Simulation summary

At the HSE06 level, a Ge-on-Al substitution paired with a Ge-on-Al substitution in alpha-alumina (charge -1, spin 1/2, about C1 symmetry, nucleus: O with 3 Al at 1.82 to 1.94 Å and 1 Ge at 2.04 Å, 2.04 Å from the atom with the most spin) (remark: this charge is never the stable one) shows a local p-channel spin population (PAW-sphere projection) of 0.122 electrons.

At the HSE06 level, a Lu-on-Hf substitution paired with a Ta-on-Hf substitution in monoclinic hafnium oxide (charge +1, spin 1/2, about C1 symmetry, nucleus: O with 1 Ta at 1.91 Å, 1 Hf at 2.19 Å and 1 Lu at 2.20 Å, 2.85 Å from the atom with the most spin) shows a local p-channel spin population (PAW-sphere projection) of 0.023 electrons.